Calculated properties

| Compound | Space group | Case | Theory | Result |
|---|---|---|---|---|
| WSe₂ | - | free-standing 2D crystal | r²SCAN | lattice constant a 3.316 Å; mean distance to the nearest neighbour 2.536 Å; height between the outermost atoms 3.325 Å; mean distance from Se to its 3 nearest neighbours 2.536 Å |
| LiBO2 | P21/c | (010) surface, 6.6 Å film | HSE06@PBE | ionization potential 7.7 eV |
| CaAsTe₃ | R3̄, rhombohedral | free-standing 2D crystal, 3 ML | optB88-vdW | electron affinity 5.1 eV |
| SnPbSi₂ | P3m1, trigonal | - | PET-OMAD-S (machine-learned potential) | elastic constant C44 22.61 GPa; highest zone-centre vibration of the computed cell 319.8 cm⁻¹; energy of mixing from SnSi3 and SnPb3 in the P3m1 structure 150.1 meV/atom |